DFT results

underdense amorphous InGaZnO4 of density 5.24 g/cm³, In atom (bonded to 6 O; 3.34 Å from the defect) at an O vacancy (charge 0; the missing O was bonded to 2 Ga and 1 Zn; nearest metals Zn at 1.5 Å, Ga at 1.5 Å, Ga at 2.6 Å, In at 3.3 Å and In at 3.8 Å); r²SCAN (remark: such values missed their lab check, which had only other elements; a learned potential made the glass; includes a lasting rearrangement of the glass); C_Q(¹¹⁵In): -319 MHz; EFG tensor asymmetry: 0.57